Calculations on an isolated Mg⁰–Lu⁰ atom pair (Mg → Lu (at rest), vs. E_lab, classical scattering on the repulsive part of V(r), lowest state found) with scalar-relativistic r2SCAN (remark: not checked against measurements) yield a Sn at 114 eV of 93.1 eV Å², a Sn at 342 eV of 160 eV Å², a Sn at 1139 eV of 272 eV Å² and a Sn at 3417 eV of 411 eV Å².